Computed values

When N adatom on a bare NiAl(110) slab (coverage of 1.08 nm⁻²) is calculated with RPBE (remark: a bond of the surface opens), the shortest N(adsorbate)-Ni(surface) bond length is 1.90 angstrom.
We ran r2SCAN+rVV10 on the band of the antisymmetric Ge-H stretch of GeH3 bonded to Ge (4 modes per cell) at the reacting site after the step Ge2H6(g) → GeH3* + GeH3* (at the two atoms of one dimer (bare Ge and bare Ge)) on H/Si(001)-(2×1) (fully covered apart from the reacting sites) (2.4 nm² surface cell) (remark: not checked against measurements; this method's intensities are noisy on Si and Ge, and weak ones by twofold or more; the product may have lower forms) and found that its infrared intensity per cell for polarization perpendicular to the surface is 23 km/mol.
When the short-circuited WN/wz-AlN/WN heterostructure (W-terminated electrodes, all layers (0001)-oriented) (thickness = 8 cation planes, misfit strain applied to the NiAs-type WN electrodes, abrupt interfaces and a single domain assumed) is calculated with RPBE on r2SCAN+rVV10 geometries (remark: the same calculation in r2SCAN+rVV10 missed its lab check; includes any change in the interface's bonding), the switching-induced shift of the electron injection barrier (P away from minus toward the electrode) is -0.73 eV.
When the acid dissociation [MoOF₄(H₂O)] ⇌ [MoOF₄(OH)]⁻ + H⁺ in water is calculated with ωB97M-V/C-PCM//B3LYP-D4 with no outer waters and a literature proton hydration energy (remark: the same calculation in ωB97M-V/SMD missed its lab check), the −log₁₀ K_a (T = 25 °C) is -5.7.
When F₂ adsorbed on Cl-terminated Ge(100)-(2×1) with one Cl per dimer atom (molecular adsorption, coverage 0.78 nm⁻²) is calculated with HSE06-D3//r2SCAN+rVV10 (remark: not checked against measurements; at best metastable, as a reacted form is lower in r2SCAN+rVV10), the adsorbate binding energy E_b (more negative = stronger binding) is -0.03 eV.
We ran HSE06 (partly with r2SCAN force constants) + T-matrix and Boltzmann transport on O replacing N in AlN (1×10²⁰ cm⁻³ of defects in the +1 charge state, neglecting phonon-carrier scattering) (remark: the same calculation in r2SCAN missed its lab check on dopants that give free carriers; the defect's scattering is probably a little low) and found that its defect contribution to the mean phonon scattering rate at 2 THz is 0.025 ns⁻¹, its defect contribution to the mean phonon scattering rate at 3 THz is 0.15 ns⁻¹, its defect contribution to the mean phonon scattering rate at 4 THz is 0.52 ns⁻¹, its defect contribution to the mean phonon scattering rate at 6 THz is 3.6 ns⁻¹, its defect contribution to the mean phonon scattering rate at 8 THz is 27 ns⁻¹ and its defect contribution to the mean phonon scattering rate at 12 THz is 29 ns⁻¹.
When oxygen vacancy occupied by one hydrogen atom in amorphous InGaZnO₄ (quench rate 3 K/ps) (Zn–H–In bridge in charge state 0, Zn–H 1.70 Å, H–In 1.82 Å, min. H···O separation 2.44 Å) is calculated with r2SCAN (remark: a learned potential made the glass), the net Bader charge of H is -0.44 e.
When the H-N pair (Hᵢ–N_O) in o-HfO₂ (Pca2₁, orthorhombic) (charge 0, at a 3-fold site of O, C1 symmetry, local vibrational mode: the highest of 3, mainly a stretch of N-H) is calculated with r2SCAN, the ν_harm is 3431 cm^-1, the harmonic wavenumber with deuterium substituted for the hydrogen atom of the defect is 2500 cm^-1 and the localised-mode wavenumber in the harmonic approximation for ¹⁵N rather than ¹⁴N on the defect's N site is 3424 cm^-1.